Computed values

We ran HSE06 on Ti3RhPt2 [P4/mmm] and found that its calculated band gap is 0.0 eV.
We ran r2SCAN+rVV10 on Au substituting for In (site 2 of 2) in γ-InSe [R3m] (25% Au) and found that its net spin magnetic moment per cell is 0.000 Bohr magnetons and its maximum spin magnetic moment on a single atom is 0.000 Bohr magnetons.
When Ru2 Ta1 Ti3 [P4/mmm, tetragonal] is calculated with SevenNet-l3i5 (machine-learned potential), the modulus of rigidity (Hill average) is 43.91 GPa, the modulus of elasticity (Hill average) is 122.8 GPa, the C11 is 289.8 GPa, the C12 is 180.3 GPa, the C13 is 160.2 GPa and the C33 is 246.6 GPa.
When a neutral vacant Ti site (VTi) (8-fold site) in B2 Co5 Ti3 [P4/mbm, tetragonal] (40-atom supercell, referenced to the pure elements) is calculated with PBEsol (remark: doubtful), the E_form is 3.2 eV.
We ran r2SCAN on C4 Hf1 Ta3 [Cmmm, orthorhombic] and found that its N(E) within ~0.4 eV of EF is 0.276 states/eV per atom.
When the (0001) surface of Rb2KAs [P63/mmc] (10.7 Å film) is calculated with HSE06, the VBM depth below vacuum is 2.1 eV.
When the (100) surface of Cs2AgAuCl6 [I4/mmm] (10.8 Å film) is calculated with PBEsol, the E_surf is 0.1 J/m2.
We ran r2SCAN+D3(BJ)-ATM on Ag1 C1 N1 O1 [Cmcm, orthorhombic] and found that its formation energy from the elements is 0.3 eV per atom.
We ran LAK on Ir2 Ni1 Sc3 Sn3 [P31m, trigonal] and found that its N(E) within ~0.4 eV of EF is 0.277 states/eV per atom.
When a neutral vacant O site (VO) in Au1 Cl1 O1 [R-3, rhombohedral] (36-atom supercell, referenced to the pure elements) is calculated with HSE06, the E_form is 1.6 eV.
When the (110) surface of MgCdSSe [Pmn21] (10.8 Å film) is calculated with LDA, the calculated smallest valence-to-conduction band gap at the same k-point is 1.869 eV.
We ran PBEsol on Co3CuAu4In4 [P2/m] and found that its magnetization M is 0.1 Bohr magnetons per atom.
When Pb substituting for Pd in PdSe2 [Pa-3] (1 in 8) is calculated with PBEsol (remark: doubtful), the energy of substitution is 1.0 eV.
We ran PET-OMAD-S (machine-learned potential) on a Cl-on-Se substitution (ClSe) (site 3 of 3) in Li2 S1 Se3 Ta2 [P3m1, trigonal] (site fraction 1/12) and found that its energy of substitution is 0.7 eV.
When a (110)-oriented surface of Ag1 Au2 Zn1 [P4/mmm, tetragonal] (6.3 Å thick film) is calculated with PET-MAD-S 1.6 (machine-learned potential), the E_surf is 1.0 J/m2.
When a (100)-oriented surface of Ge2 Nd1 Ru2 [I4/mmm, tetragonal] (6.3 Å thick film) is calculated with r2SCAN+rVV10 (remark: 4f levels left out), the calculated band gap is 0.0 eV.
When a Sb-on-Zn substitution (SbZn) in Cd1 Ge1 O4 Zn1 [Imma, orthorhombic] (site fraction 1/4) is calculated with r2SCAN+SOC, the energy of substitution is 3.4 eV.
We ran HSE06 on Mg substituting for Zn (site 1 of 6) in AgZn3InS5 [P1] (1 in 12) and found that its energy of substitution is -1.2 eV.
We ran r2SCAN on a Cd-on-Cu substitution (CdCu) in Cu2 Li1 Si1 [Fm-3m, cubic] (site fraction 1/16) (remark: doubtful) and found that its energy of substitution is 1.2 eV.
When a neutral Ni antisite on the Pd site (NiPd) (site 3 of 3) in Ni1 Pd3 Si4 [Pm, monoclinic] (32-atom supercell, referenced to the pure elements) is calculated with r2SCAN, the E_form is 0.2 eV.
We ran HSE06 on In substituting for Pt in 1T-PtS2 [P-3m1] (1 in 9) and found that its calculated largest Eg near the Fermi energy is 1.007 eV and its calculated HOMO-LUMO energy gap ΔEHL is 0.000 eV. When undoped PtS2 (P-3m1) is measured, the band gap is 0.95 eV.
When a neutral Ga antisite on the Al site (GaAl) (site 1 of 7) in Al7 Ga1 N4 P4 [Cm, monoclinic] (supercell of 48 atoms) is calculated with PBEsol0, the calculated largest Eg near the Fermi energy is 0.834 eV and the calculated HOMO-LUMO energy gap ΔEHL is 0.834 eV.
We ran HSE06 on a neutral vacant O site (VO) (site 3 of 4) in Mg4 O8 Si1 Sn1 [P3m1, trigonal] (supercell of 42 atoms) and found that its maximum atomic displacement in the host lattice is 0.108 Å.
When a neutral vacant La site (VLa) in Ag1 Ge2 La2 Pd1 [P-6m2, hexagonal] (24-atom supercell, referenced to the pure elements) is calculated with r2SCAN+SOC (remark: doubtful: it includes the strain energy of another functional's geometry), the E_form is 5.0 eV.
We ran LDA on a (110)-oriented surface of anatase-type ZrO2 [I4_1/amd, tetragonal] (5.7 Å thick film) (remark: doubtful: it includes the strain energy of another functional's geometry) and found that its E_surf is 1.6 J/m2. Measurements on ZrO2 (amorphous) find a mean surface energy of 0.7 J/m² (surface enthalpy, derived from calorimetric data).
We ran SevenNet-0 (machine-learned potential) on RbK2V3Cl18 [Imm2] and found that its modulus of rigidity (Hill average) is 2.28 GPa, its modulus of elasticity (Hill average) is 6.29 GPa, its maximum phonon frequency at Γ (simulation cell) is 330.7 1/cm, its energy relative to the composition-weighted average of KVCl6 and RbVCl6 in their F-43m forms is -0.048 meV atom⁻¹, its Poisson's ratio (Voigt–Reuss–Hill average) is 0.379 and its longitudinal acoustic velocity (polycrystalline average) is 2.354 km s⁻¹.
When a (100)-oriented surface of Mn1 Ni2 W1 [I4/mmm, tetragonal] (7.1 Å thick film) is calculated with r2SCAN, the workfunction is 4.4 eV.
We ran r2SCAN+D3(BJ) on TiCu4 [Pnma] and found that its average volume per atom is 12 Å3/atom.
When Rb2PdBr3I [Amm2] is calculated with HSE06, the formation energy from the elements is -1.4 eV per atom.
When B2 Ca1 Co2 N1 [I4/mmm, tetragonal] is calculated with HSE06 (remark: doubtful: the cell isn't fully relaxed), the N(E) within ~0.4 eV of EF is 0.249 states/eV per atom, the spin polarisation near the Fermi level is -28.95 % and the maximum spin magnetic moment on a single atom is 1.924 Bohr magnetons.
We ran HSE06 on a neutral Rh antisite on the Al site (RhAl) in Al1 Ca2 Rh3 [R-3m, rhombohedral] (supercell of 24 atoms) and found that its N(E) within ~0.4 eV of EF is 0.425 states/eV per atom.
We ran PET-MAD-S 1.6+D3(BJ) (machine-learned potential) on ZnCdHg4S2Se4 [Cm] and found that its bulk elastic modulus is 54 GPa.